We ran a mean-field microkinetic model on rev-vdW-DF2 (worse than guessing on published processes) on thermal ALD of RuSi on Ru/Si-terminated CsCl-type RuSi(110) from [RuCl2(CO)3]2, then SiHCl3, then H2 (doses: 10 Pa for 2 s then 100 Pa for 10 s then 100 Pa for 10 s, with 5 s purges) (remark: this model missed its lab check; growth from the precursor alone may be false; the model has no sink for the precursor's carbon, so any that stays limits growth; some by-products' volatility is assumed; self-limited growth, off the film's composition) and found that its net Ru growth per cycle (100 °C) is 0.34 atoms/nm² and its net Si growth per cycle (100 °C) is 0.18 atoms/nm². When the gas-phase dissociative electron attachment e⁻ + ZnMe(tBu) → Zn(tBu)⁻ + CH3 is calculated with r2SCAN-D4//ωB97X-D3(BJ) (remark: not checked against measurements), the thermochemical threshold energy at 0 K is 1.93 eV. We ran ωB97M-V/SMD//B3LYP-D4 on the aqueous cleavage of the Si-O bond of Si(CH3)(OH)2-OSiH3 (a cluster model of a low-k organosilicate) by water (helped by F⁻) (3 further explicit waters, etchant at 1 mol/L, associative path) (remark: this method missed its lab check; a lower path may exist) and found that its Gibbs energy barrier at 25 °C (largest rise from the reactants or any minimum reached first) is 101.7 kJ/mol, its log10 of the Eyring rate per bond in s⁻¹ (25 °C, 1 mol/L of etchant) is -5.0 and its log10 of the second-order Eyring rate constant per bond in L mol⁻¹ s⁻¹ (25 °C, dilute limit) is -5.0. When the gas-phase dissociation ZrCl3(dmp)⁻ → ZrCl2(dmp)⁻ + Cl (dmp: 3-dimethylaminopropyl) is calculated with ωB97M-V//ωB97X-D3(BJ) (remark: not checked against measurements), the dissociation energy at 0 K is 5.37 eV. We ran DFT-LDA on tetragonal (P42/nmc) Hf0.5Zr0.5O2 with Ga on 12.5% of the cation sites and compensating vacancies on 3.12% of the O sites (clamped to the polar phase's (111) plane at -2% biaxial strain, in its own lowest orientation, one quasi-random Hf14Zr14Ga4O62 cell) (remark: the same calculation in r2SCAN+rVV10 missed its lab check; the tetragonal cell is distorted, and is tetragonal only on average; linear only in small fields) and found that its mean static permittivity (at fixed strain) is 25.0, its static permittivity normal to the film (at fixed strain, with its fourfold axis at about 55° to the film's normal) is 26.4, its lowest principal static permittivity (at fixed strain) is 23.2, its middle principal static permittivity (at fixed strain) is 24.2 and its highest principal static permittivity (at fixed strain) is 27.7. We ran PBEsol on rescaled r2SCAN geometries on a free-standing (111) slab, 0.69 nm thick, of Al (#225) (3 atomic layers, with 7.3 N atoms/nm² adsorbed in an ordered layer on the top face) (remark: this method missed its lab check on elements' work functions) and found that its work function (mean of the top and bottom faces) is 4.39 eV. We ran LAK on r2SCAN geometries on a Ga atom (bonded to 5 O at 1.86 to 2.27 Å) in InGaZnO<sub>4</sub> (amorphous) (defect-free, quenched sample 8) (remark: such values missed their lab check; a learned potential made the glass) and found that its quadrupole coupling C_Q of ⁷¹Ga is -19.5 MHz. We ran HSE06 hybrid DFT on vacancy-mediated C diffusion on the O sublattice in ferroelectric orthorhombic HfO<sub>2</sub> (path: the lowest for long-range travel along one line, charge 0) (remark: a rival form or path lies close; not checked against measurements) and found that its lowest principal value of the saddle's elastic dipole less the ground state's orientation average (positive if it expands the crystal) is -2.0 eV, its middle principal value of the saddle's elastic dipole less the ground state's orientation average (positive if it expands the crystal) is 9.8 eV and its highest principal value of the saddle's elastic dipole less the ground state's orientation average (positive if it expands the crystal) is 15.4 eV.